| compound | symmetry | system | method | remark | result |
|---|---|---|---|---|---|
| Ba4Sb6O19 | I23 | interstitial Ba | r²SCAN with HSE06 band edges | further charges may be stable | no. of unpaired e⁻ (charge +2) 0.00; no. of unpaired e⁻ (charge +1) 1 |
| Sr3Ta6Si4O26 | P-62m | Ti on Ta's site | r²SCAN with HSE06 band edges | - | no. of unpaired e⁻ (charge +2) 1; no. of unpaired e⁻ (charge +1) 0.00; no. of unpaired e⁻ (charge 0) 1; no. of unpaired e⁻ (charge -1) 0.00 |